DFT results

When rhombohedral ordered Cd0.8Zn0.2O (space group R3m, rhombohedral) (at 4 GPa) is calculated with r2SCAN, the volume is 15.0 Å^3/atom.
We ran r2SCAN+rVV10 on Mo2AlC MAX phase (space group P6_3/mmc, hexagonal) and found that its mean density of states in a window of roughly ±0.2 eV centred on EF is 0.443 states/eV per atom.
When C6H10O3 (space group P32) is calculated with r2SCAN+D3(BJ), the minimum optical phonon frequency ω_min at the Γ point (imaginary modes negative) is 33.12 cm⁻¹.
We ran PBEsol on Fe5Co3NiPd (space group Cm) (+0.75% uniaxial strain along [010]) and found that its lattice constant a is 11.72 Å, its unit cell dimension b is 4.071 Å, its c-axis length is 4.959 Å, its volumetric mass density is 8.973 g/cm^3, its mean nearest-neighbour (NN) spacing is 2.389 Å and its minimum distance from Pd to its nearest neighbors is 2.472 Å.
When Ba3FeSb2O6 (space group P-3m1) is calculated with LDA, the total magnetic moment per atom is 0.33 μB/atom.
When orthorhombic Se (space group C222_1, orthorhombic) (-1% uniaxial strain along [010]) is calculated with HSE12, the electron effective mass is 0.69 m₀.
When L12 FePd3 (-2.4% uniaxial strain along [110]) is calculated with HISS (remark: doubtful: the cells may be in different spin or electronic states, so their differences needn't come from the stated change), the mean density of states in a window of roughly ±0.2 eV centred on EF is 0.410 states/eV per atom, the spin polarization around the Fermi energy is -52.48 %, the highest spin moment of any atom is 3.640 μB, the total energy per atom referenced to zero strain is -58.55 meV per atom and the tension-positive uniaxial stress is -4.245 GPa. In the lab, unstrained FePd3 (Cu3Au (L1_2) type, ordered, Pm-3m) shows an ordered moment of 3 μB (for Fe, extrapolated to 0 K, neutron diffraction and magnetization).
We ran r2SCAN+D3(BJ) on orthorhombic Hf4Ni4BiSb3 (space group Amm2, orthorhombic) and found that its volume is 20.7 Å^3/atom.